When the reaction N-H* + HfCp2Me2 → N-Hf(C5H5)2Me* + CH4 (HfCp2Me2 = bis(cyclopentadienyl)dimethylhafnium) on amorphous Si$_{3}$N$_{4}$ with 4.3×10¹⁴ cm⁻² NH$_{2}$ and 4.3×10¹⁴ cm⁻² NH (10 Pa gas pressure, 1.16 nm² cell) is calculated with transition-state theory on HSE06-D3(BJ)//r2SCAN+rVV10 (remark: r2SCAN+rVV10 missed its lab check on sticking probabilities; its edge-sharing tetrahedra may be unusually reactive; one patch of a glass that a learned potential made; the slab has a lower form), the log10 of the net turnover frequency in s⁻¹ at 150 °C, neglecting competing reactions is -2.5, the log10 of the net turnover frequency in s⁻¹ at 250 °C, neglecting competing reactions is -2.6, the log10 of the net turnover frequency in s⁻¹ at 350 °C, neglecting competing reactions is -2.7 and the log10 of the net turnover frequency in s⁻¹ at 450 °C, neglecting competing reactions is -2.7. We ran transition-state theory on r2SCAN+rVV10 on the reaction AlH3(NMe3) → AlH3* + NMe3 (AlH3(NMe3) = trihydrido(trimethylamine)aluminium) on SiOCH, modeled as methylated amorphous SiO$_{2}$ with 2.8 Si-CH$_{3}$ and 1.4 OH per nm² (10 Pa gas pressure, 1.45 nm² cell) (remark: this method missed its lab check on sticking probabilities; one patch of a glass that a learned potential made; the saddle may be that of another motion; the slab may have a lower form; with estimated vibrations) and found that its log10 of the net turnover frequency in s⁻¹ at 150 °C, neglecting competing reactions is -2.7, its log10 of the net turnover frequency in s⁻¹ at 250 °C, neglecting competing reactions is -2.1, its log10 of the net turnover frequency in s⁻¹ at 350 °C, neglecting competing reactions is -1.8 and its log10 of the net turnover frequency in s⁻¹ at 450 °C, neglecting competing reactions is -1.6.